Computed values

## Th diffusion along the Σ9 (221)[1-10] symmetric tilt grain boundary in fcc Ir
r2SCAN meta-GGA results
remark: this method missed its lab check
Q = E_f + E_m along [1-10] (E_f = 0 if no defect must form): 3.29 eV
Q = E_f + E_m along [11-4] (E_f = 0 if no defect must form): 4.53 eV
minimum activation energy over directions, referenced to bulk diffusion: 0.29 eV
Q_gb − Q_v + E_seg (minimum over directions, E_seg < 0 for segregation): -3.18 eV

## migration of Mo along a Σ3 [1-10](111) symmetric tilt grain boundary in fcc-Rh
r2SCAN meta-GGA results
remark: this method missed its lab check
Q = E_f + E_m along [1-10] (E_f = 0 if no defect must form): 3.45 eV
Q = E_f + E_m along [11-2] (E_f = 0 if no defect must form): 3.45 eV
minimum activation energy over directions, referenced to bulk diffusion: -0.48 eV
Q_gb − Q_v + E_seg (minimum over directions, E_seg < 0 for segregation): -0.54 eV